DFT results

| formula | space group | case | functional | result | experiment |
|---|---|---|---|---|---|
| Mn5Fe2Ni3 | P4/mmm | - | hybrid DFT (HSE06) | mean density of states in a window of roughly ±0.2 eV centred on EF 0.203 states/eV per atom; spin polarization near the Fermi level 99.97 %; largest single-site spin moment (m_max) 3.938 Bohr magnetons | - |
| CaPt₂GaSi | P4/nmm | - | hybrid DFT (HSE06) | mean density of states in a window of roughly ±0.2 eV centred on EF 0.425 states/eV per atom | - |
| MoRh₆Sn | P4/mmm | - | DFT (LDA) | mean density of states in a window of roughly ±0.2 eV centred on EF 0.641 states/eV per atom | - |
| post-perovskite Fe2O3 | Cmcm | -0.8% biaxial strain in the (001) plane | DFT (PBEsol) | mean density of states in a window of roughly ±0.2 eV centred on EF 0.821 states/eV per atom; spin polarization near the Fermi level -88.47 %; largest single-site spin moment (m_max) 3.705 Bohr magnetons | unstrained Fe2O3 (α, corundum, R-3c): ordered moment = 5 μB (for Fe) |